[r2SCAN] B2 TiCo in No. 221, [001]–[110] shear strain: +4.5%: magnetic moment = 0.44 μB per atom
[PBEsol+SOC] Ti2CuAl3 in No. 166: magnetic moment = 0.08 μB per atom
[SCAN+rVV10] CoC2N2S2 in C2/m: magnetic moment = 0.43 μB per atom
[PBEsol] Co2FeAl in Fm-3m, -1.5% uniaxial strain along [111]: magnetic moment = 1.23 μB per atom; vs observed: unstrained Co2FeAl (L2_1, Fm-3m): saturation moment per atom 1.32 μB (4 K)
[r2SCAN] Ca3Ru2Au in No. 123 (remark: doubtful): magnetic moment = 0.41 μB per atom
[r2SCAN] FeCuN in No. 129, under 12 GPa: magnetic moment = 1.14 μB per atom
[PBEsol+SOC] TiCu in No. 47, in the TiIr lattice: magnetic moment = 0.45 μB per atom
[rVV10] NbMoSeTe3 in No. 156, +3% equibiaxial strain in (0001), other strain components zero (remark: doubtful: two programs disagree under rVV10): magnetic moment = 0.11 μB per atom